First-principles data

## InGaZnO4 in a low-density amorphous state at 5.24 g/cm³, Zn atom (bonded to 4 O; 2.51 Å from the defect) at interstitial H (charge -1; as H on metal; nearest metals In at 1.8 Å, Zn at 2.0 Å, Zn at 2.4 Å, Zn at 2.5 Å and In at 3.2 Å)
LAK on r2SCAN geometries results
remark: such values missed their lab check; a learned potential made the glass; usually not the lowest form at this charge
quadrupole coupling C_Q of ⁶⁷Zn: 16.3 MHz

## a-GaZnO (Ga:Zn = 1:1), Zn atom (bonded to 4 O at 1.92 to 2.25 Å), defect-free, quenched sample 2
r2SCAN with semicore states results
remark: such values missed their lab check; a learned potential made the glass
quadrupole coupling C_Q of ⁶⁷Zn: 31.0 MHz

## a-In–Ga–Zn–O with cation ratio In:Ga:Zn = 1:1:4, Zn atom (bonded to 4 O; 3.89 Å from the defect) (the higher in coupling of 2 such) at an O vacancy holding one H (charge -1; as H on metal; the missing O was bonded to 1 In and 3 Zn; nearest metals Ga at 1.5 Å, In at 1.8 Å, Zn at 2.5 Å, Zn at 2.6 Å and Zn at 3.3 Å)
HSE06 on r2SCAN geometries results
remark: such values missed their lab check; a learned potential made the glass; metals trap two of the electrons, and in HSE06 such forms are almost never as stable as charge +1
quadrupole coupling C_Q of ⁶⁷Zn: -22.2 MHz

## a-In–Ga–Zn–O with cation ratio In:Ga:Zn = 5:1:6, Zn atom (bonded to 5 O; 2.44 Å from the defect) at interstitial H (charge +1; as a hydroxyl; nearest metals Zn at 2.2 Å, Zn at 2.3 Å, Zn at 2.4 Å, In at 2.8 Å and In at 2.9 Å)
LAK on r2SCAN geometries results
remark: such values missed their lab check; a learned potential made the glass
quadrupole coupling C_Q of ⁶⁷Zn: 14.0 MHz

## a-In–Ga–Zn–O with cation ratio In:Ga:Zn = 1:1:2, Zn atom (bonded to 3 O; 3.07 Å from the defect) at an O vacancy (charge +2; the missing O was bonded to 1 In and 2 Ga; nearest metals In at 2.2 Å, Ga at 3.0 Å, Ga at 3.0 Å, Zn at 3.1 Å and Ga at 3.4 Å)
HSE06 on r2SCAN geometries results
remark: such values missed their lab check; a learned potential made the glass
quadrupole coupling C_Q of ⁶⁷Zn: 53.4 MHz

## a-GaZnO (Ga:Zn = 1:2), Zn atom (bonded to 4 O; 3.16 Å from the defect) at interstitial H (charge -1; as a hydroxyl; nearest metals Ga at 2.3 Å, Ga at 2.5 Å, Ga at 2.6 Å, Zn at 3.1 Å and Zn at 3.1 Å)
HSE06 on r2SCAN geometries results
remark: such values missed their lab check; a learned potential made the glass; metals trap two of the electrons, and in HSE06 such forms are almost never as stable as charge +1
quadrupole coupling C_Q of ⁶⁷Zn: 19.8 MHz

## a-In–Ga–Zn–O with cation ratio In:Ga:Zn = 4:2:3, Zn atom (bonded to 4 O at 1.88 to 2.15 Å), defect-free, quenched sample 5
r2SCAN with semicore states results
remark: such values missed their lab check; a learned potential made the glass
quadrupole coupling C_Q of ⁶⁷Zn: -30.6 MHz

## a-InZnO (In:Zn = 1:3), Zn atom (bonded to 4 O at 1.92 to 2.04 Å), defect-free, quenched sample 2
r2SCAN meta-GGA results
remark: such values missed their lab check; a learned potential made the glass
quadrupole coupling C_Q of ⁶⁷Zn: -19.9 MHz
field-gradient asymmetry η: 0.87

## amorphous In-Ga-Zn oxide (In:Ga:Zn = 2:1:1), Zn atom (bonded to 4 O; 3.78 Å from the defect) at an O vacancy holding one H (charge -1; as H on metal; the missing O was bonded to 2 In and 2 Zn; nearest metals Zn at 1.5 Å, In at 2.1 Å, In at 2.2 Å, Zn at 2.4 Å and In at 3.4 Å)
HSE06 on r2SCAN geometries results
remark: such values missed their lab check; a learned potential made the glass; it may ionize in a larger cell; metals trap two of the electrons, and in HSE06 such forms are almost never as stable as charge +1
quadrupole coupling C_Q of ⁶⁷Zn: -14.0 MHz

## a-In–Ga–Zn–O with cation ratio In:Ga:Zn = 3:1:2, Zn atom (bonded to 4 O at 1.95 to 2.01 Å), defect-free, quenched sample 5
LAK on r2SCAN geometries results
remark: such values missed their lab check; a learned potential made the glass; the sign means little, as η is near 1
quadrupole coupling C_Q of ⁶⁷Zn: -12.3 MHz

## a-In–Ga–Zn–O with cation ratio In:Ga:Zn = 1:3:6, Zn atom (with a share of the trapped electrons; neighbours O at 2.03, 2.03 and 2.05 Å; nearest metal Zn at 2.49 Å; 2.82 Å from the defect) at an O vacancy holding one H (charge -1; as H on metal; the missing O was bonded to 1 In and 2 Zn; nearest metals Zn at 1.8 Å, In at 2.1 Å, Zn at 2.8 Å, Zn at 2.8 Å and Zn at 3.0 Å)
HSE06 on r2SCAN geometries results
remark: such values missed their lab check; a learned potential made the glass; it may ionize in a larger cell; metals trap two of the electrons, and in HSE06 such forms are almost never as stable as charge +1; the sign means little, as η is near 1
quadrupole coupling C_Q of ⁶⁷Zn: -12.1 MHz
field-gradient asymmetry η: 0.86

## amorphous Ga-Zn oxide (Ga:Zn = 1:5), Zn atom (bonded to 4 O; 3.97 Å from the defect) at interstitial H (charge -1; as a hydroxyl; nearest metals Ga at 2.4 Å, Zn at 2.5 Å, Zn at 2.5 Å, Zn at 2.6 Å and Zn at 3.0 Å)
HSE06 on r2SCAN geometries results
remark: such values missed their lab check; a learned potential made the glass; it may ionize in a larger cell; metals trap two of the electrons, and in HSE06 such forms are almost never as stable as charge +1; includes a lasting rearrangement of the glass
quadrupole coupling C_Q of ⁶⁷Zn: -14.3 MHz